Computed values

According to r²SCAN with HSE06 band edges, an Au_i center in AgAuO2 (space group P21/c) (remark: further charges may be stable) has a (+1/0) defect level above the top of the valence band of 1.73 eV and a (+1/0) defect level below the bottom of the conduction band of 0.08 eV. According to r2SCAN, the N_O-N_O complex in romarchite (SnO) has an E_bind (N_O⁻¹ + N_O⁻¹ -> (N_O-N_O)⁻², positive if bound) of -0.31 eV. At the r²SCAN+rVV10 level, the (011) surface plane of C20H26MnN4O12S2 (space group P-1) (H-terminated, with H2O and 2 O beneath, from the bulk band edges) shows a CBM depth below vacuum of 4.1 eV. At the r²SCAN with HSE06 band edges level, an Y_Ga center in Sr6Y2Ga4O15 (space group C2) (4c site (0.01, 0.51, 0.23)) shows an emission linewidth at 300 K for electron capture by the +1 charge state of 0.75 eV. According to r2SCAN, the (011) surface plane of Yb3Pd2Ga9 (space group Immm) (terminated by a half-occupied layer of Ga, with Ga and Pd beneath) has an average surface stress (f_xx + f_yy)/2 (positive in tension) of 0.6 N/m. According to HSE06, the N_O-Va_O complex in monoclinic ZrO2 (space group P21/c) has a magnetic moment (q = +4) of 1 μ_B, a magnetic moment (q = +1) of 0 μ_B, a magnetic moment (q = 0) of 1 μ_B and a magnetic moment (q = -1) of 0 μ_B. At the r²SCAN with HSE06 band edges level, interstitial O in Y3InO6 (space group R-3) shows a (+2/+1) defect level above the top of the valence band of 0.06 eV, a (+2/+1) defect level below the bottom of the conduction band of 5.14 eV, a (+1/0) defect level above the top of the valence band of 0.75 eV, a (+1/0) defect level below the bottom of the conduction band of 4.45 eV, a (0/-2) defect level above the top of the valence band of 2.38 eV and a (0/-2) defect level below the bottom of the conduction band of 2.82 eV. According to r2SCAN, the (001) surface plane of La2Ni2Zn3Al (space group Cm) (terminated by a half-occupied layer of Zn, with Zn and La beneath) has a work function of 3.9 eV. At the r2SCAN level, the (110) surface of CeN (space group Fm-3m) (ending in half a plane of CeN over CeN) shows a work function of 1.9 eV. At the HSE06 level, the (01-1) surface plane of CuCr2O6 (space group P-1) (O-terminated, with Cr beneath, from the bulk band edges) shows a CBM depth below vacuum of 6.4 eV. According to r2SCAN, the Ti_Hf-Y_Hf complex in o-HfO2 (space group Pca21) has an E_bind (Ti_Hf⁰ + Y_Hf⁰ -> (Ti_Hf-Y_Hf)⁰, positive if bound) of 0.23 eV, an E_bind (Ti_Hf⁰ + Y_Hf⁻¹ -> (Ti_Hf-Y_Hf)⁻¹, positive if bound) of 0.13 eV, an E_bind (Ti_Hf⁻¹ + Y_Hf⁻¹ -> (Ti_Hf-Y_Hf)⁻², positive if bound) of -0.09 eV and an E_bind (Ti_Hf⁻² + Y_Hf⁻¹ -> (Ti_Hf-Y_Hf)⁻³, positive if bound) of -0.30 eV. According to r²SCAN with HSE06 band edges, a Va_Ti center in Ba2HfTiO6 (space group P4mm) (in the growth limit that most favours this defect) (remark: further charges may be stable) has a ΔE_f(q = +2) with the Fermi energy at the VBM of 4.33 eV, a ΔE_f(q = +1) with the Fermi energy at the VBM of 4.63 eV, a ΔE_f(q = 0) with the Fermi energy at the VBM of 5.55 eV, a ΔE_f(q = -1) with the Fermi energy at the VBM of 7.16 eV, a ΔE_f(q = -2) with the Fermi energy at the VBM of 8.99 eV and a ΔE_f(q = -4) with the Fermi energy at the VBM of 10.77 eV.